Task: estimate the DFT-LDA result for CuAgHfP2 (Cm) (remark: doubtful: it includes the strain energy of another functional's geometry).
Answer: E_mix (ref. Cu2HfP2 and Ag2HfP2, both P-3m1) 43.50 meV atom⁻¹